| crystal | space group | theory | lightness in the CIE L*a*b* color space | a* (CIELAB colour) | colour coordinate b* | C*ab |
|---|---|---|---|---|---|---|
| CrIrPd₂ | P4/mmm, #123 | r²SCAN | 85 | 3 | 3 | 4 |
| Yb₂Ga | Pnma, #62 | r²SCAN | 79 | -1 | 0.00 | 2 |
| BaInSb | Pnma, #62 | r2SCAN+rVV10 | 74 | -3 | 1 | 3 |
| Y4CuAl12 | Im-3m | r²SCAN | 82 | 2 | -3 | 4 |
| SrMgZnIn₂ | I4̄m2, #119 | r²SCAN | 81 | -5 | 6 | 8 |
| Zr₆IrAs₂ | P6̄2m, #189 | r²SCAN | 79 | 0.00 | 3 | 3 |
| ScAu5 | Cmmm | r²SCAN | 75 | 11 | 6 | 13 |
| HfPd₆Cu₅ | Cmmm, #65 | r²SCAN | 80 | 2 | -2 | 3 |
| Sr2Zn3 | Cmce | r²SCAN | 86 | 0.00 | 10 | 10 |
| Ti₄CrGa₃ | I4/mmm, #139 | r²SCAN | 80 | 1 | 1 | 1 |
| MgPdAu₆ | Fmmm, #69 | r²SCAN | 79 | 5 | 7 | 9 |
| La₂Ir₁₂P₇ | P6̄, #174 | r²SCAN | 75 | -1 | 1 | 1 |
| Y4Bi3As | Cmmm | r2SCAN+rVV10 | 68 | 3 | -1 | 3 |
| BiIn₂SnTe₄ | P2/m, #10 | r2SCAN+rVV10 | 85 | 3 | 1 | 3 |
| Y₃Sb₂S | Immm, #71 | r2SCAN+rVV10 | 65 | -2 | -2 | 3 |
| CaMg₃Rh₄ | P4/mmm, #123 | r²SCAN | 79 | 1 | 3 | 3 |
| SmPd2Si | Pnma | r²SCAN | 78 | -2 | 8 | 8 |
| AuZn₅Ga₂ | Cm, #8 | r²SCAN | 87 | -1 | -2 | 2 |
| ZrVP | P4/nmm, #129 | r²SCAN | 79 | -1 | 1 | 1 |
| Y₂ScPt₂In₃ | Amm2, #38 | r²SCAN | 79 | 0.00 | 5 | 5 |
| Mg3RuIr2Sn3 | P-62m | r²SCAN | 76 | -4 | 11 | 11 |
| Mg₅PdAu₂ | Pbam, #55 | r²SCAN | 92 | 0.00 | 8 | 8 |
| Ba₂IrIn₆ | P3̄m1, #164 | r²SCAN | 81 | 1 | 5 | 5 |
| Zr₅AlSb₃ | P6₃/mcm, #193 | r²SCAN | 77 | 2 | 6 | 7 |
| CmO₂ | Fm3̄m, #225 | r²SCAN | 47 | -5 | 14 | 15 |
| Nb₄AlSb₂ | I4/mcm, #140 | r²SCAN | 78 | 0.00 | 1 | 1 |
| Ca₂ScO₃ | Immm, #71 | r²SCAN | 65 | 20 | 71 | 74 |
| Sr₂PdAg₃ | Pmm2, #25 | r²SCAN | 80 | -1 | 8 | 8 |
| Sc3Pt2Si4 | C2/m | r²SCAN | 77 | 1 | 5 | 5 |
| SrMgAu₂Zn | I4̄m2, #119 | r²SCAN | 85 | 1 | -2 | 2 |
| KRhHfS₃ | P2₁/m, #11 | r²SCAN | 53 | 1 | -10 | 10 |
| NdZn11 | I41/amd | r²SCAN | 86 | -2 | -2 | 3 |